Simulation summary

We ran HSE06 on Be on Al's site next to interstitial H in wurtzite AlN (P63mc) (charge -1, spin 1/2, about Cs symmetry, nucleus: Al with 4 N at 1.87 to 1.91 Å, 3.86 Å from the atom with the most spin, mean of 2 alike) (remark: this charge is never the stable one; the isotropic part lacks core polarization) and found that its isotropic ²⁷Al hyperfine coupling a is 44.7 MHz and its axial ²⁷Al hyperfine coupling b (A∥ = a + 2b) is 3.64 MHz. We ran HSE06 on a Ge dopant on an Al site adjacent to a Mg dopant on an Al site in α-Al2O3 (#167) (charge +1, spin 1/2, about C1 symmetry, nucleus: Al with 6 O at 1.83 to 2.01 Å, 1.85 Å from the atom with the most spin) (remark: HSE06, which gave the structure, may spread the hole too far; the isotropic part lacks core polarization) and found that its isotropic ²⁷Al hyperfine coupling a is -22.0 MHz and its axial ²⁷Al hyperfine coupling b (A∥ = a + 2b) is 0.98 MHz.